Simulation summary

formula & symmetry & system & theory & remark & result \\
\hline
RbK3Na2Li2Te4 & Fmm2 & - & SCAN & - & me* 0.25 m_0 \\
trigonal Cd3 S1 Te2 & P3m1 & (112̄0)-oriented surface, 6.6 Å thin film & hybrid DFT (HSE06) & - & electron affinity χ 3.63 eV \\
trigonal O9 Pb3 Sn2 Ti1 & P3m1 & neutral missing lead atom (V_Pb) (site 1 of 3), 30-atom supercell & DFT (r2SCAN) & - & avg. 1NN radial relaxation around the defect (+ outward, − inward) 0.131 Å; max. displacement of host atoms 0.176 Å \\
hexagonal Sn1 Te2 Zn1 & P6₃mc & 2D sheet, 1L & GW (G0W0@r2SCAN) & - & computed energy gap 2.14 eV \\
SnGeSeTe & R3m & (11-20) surface, 4.2 Å film & DFT (r2SCAN) & - & computed energy gap 1.09 eV \\
monoclinic I2 K1 O6 Rb1 & Pm & neutral interstitial hydrogen atom (Hᵢ), 30 atoms per supercell, pure elements as reference & DFT-PBEsol & - & ΔEf 2.48 eV \\
rhombohedral Al3 As5 B1 Ga1 & R3m & (112̄0)-oriented surface, 5.8 Å thin film & MS-PBEl & - & electron affinity χ 4.67 eV \\
orthorhombic Au12 Cu1 In3 & Amm2 & neutral missing indium atom (V_In) (site 2 of 2), 32-atom supercell & DFT-PBEsol & - & DOS within ~0.4 eV of EF 0.318 states/eV per atom \\
orthorhombic Pt1 Rh2 Zr5 & Fmmm & neutral interstitial boron atom (Bᵢ), 32 atoms per supercell, pure elements as reference & DFT-PBEsol & - & ΔEf -0.19 eV \\
tetragonal S1 Se1 Si4 Te2 Zr4 & I4mm & - & DFT-PBEsol & - & Hill-averaged shear modulus GH 67.67 GPa; modulus of elasticity (Hill average) 162.3 GPa; highest Gamma-point phonon wavenumber of the calculated cell 378.2 cm^-1; mixing energy relative to Zr₂Si₂TeSe and Zr₂Si₂TeS in the P4mm structure 2.540 meV atom⁻¹; ν (Hill average) 0.199; polycrystalline longitudinal sound velocity 5.454 km/s \\
rhombohedral Al3 In1 P3 Sb1 & R3m & - & hybrid DFT (HSE06) & - & volume per atom 23.8 A^3/atom \\
monoclinic Co1 P1 S1 & P2₁/c & (001)-oriented surface, 13.3 Å thin film & DFT (LDA) & doubtful: it includes the strain energy of another functional's geometry & surface energy per unit area 1.31 J/m2 \\
hexagonal Mg3 Zr4 & P6₃/m & (0001)-oriented surface, 5.0 Å thin film & hybrid DFT (HSE06) & - & computed energy gap 0.00 eV \\
monoclinic Au4 Pd3 Sc2 & C2/m & (100)-oriented surface, 8.6 Å thin film & DFT (LDA) & - & work function φ 4.03 eV \\
tetragonal Al2 Ga1 In1 P4 & I4̄2m & (100)-oriented surface, 8.4 Å thin film & HSE12 & - & electron affinity χ 3.99 eV \\
tetragonal Cl1 K1 Mo1 O5 P1 & P4/nmm & (100)-oriented surface, 9.7 Å thin film & HISS & - & computed energy gap 3.67 eV \\
tetragonal Al1 Ca1 Mg1 Pt2 & I4̄m2 & (100)-oriented surface, 10.2 Å thin film & DFT (r2SCAN) & - & work function φ 3.70 eV \\
orthorhombic Ba1 Ca1 Te3 Zn1 & Cmcm & neutral missing zinc atom (V_Zn), 36 atoms per supercell, pure elements as reference & SevenNet-l3i5+D3(BJ) (machine-learned potential) & - & ΔEf 1.26 eV \\
cubic Fe5 Mn3 Nb8 & Pm3̄m & - & BLYP & doubtful: it includes the strain energy of another functional's geometry & mixing energy relative to NbMn and NbFe in the Pm3̄m structure 10.52 meV atom⁻¹ \\
monoclinic Mo3 Ti4 & C2/m & - & HISS & - & computed energy gap 0.00 eV \\
orthorhombic I1 Sc1 Te1 & Pmmn & 2D sheet, 2L & r2SCAN+D3(BJ) & doubtful & me* 1.46 m_0 \\
Ti2VFe & P4/mmm & (110) surface, 4.1 Å film & DFT (r2SCAN) & - & work function φ 4.14 eV \\
trigonal Co3 Fe2 Ga1 & P3̄m1 & (101̄0)-oriented surface, 10.3 Å thin film & DFT-PBEsol & - & work function φ 4.49 eV \\
orthorhombic Ge2 Hf1 Ni1 & Pmn2₁ & (100)-oriented surface, 5.8 Å thin film & DFT (LDA) & - & DOS within ~0.2 eV of EF 0.488 states/eV per atom \\